First-principles data

r2SCAN meta-GGA predicts that trigonal Fe6C (P-31m, No. 162) has a density of 7.43 g/cm^3, an energy relative to competing phases of 171 meV per atom, a cohesive energy of 4.92 eV/atom and a density of states at the Fermi level of 0.75 per eV per atom.

r2SCAN+rVV10 predicts that monoclinic CrTiNb2S4 (P2/c, No. 13) has a density of 5.60 g/cm^3, an energy relative to competing phases of 84 meV per atom, a cohesive energy of 5.52 eV/atom and a density of states at the Fermi level of 0.39 per eV per atom.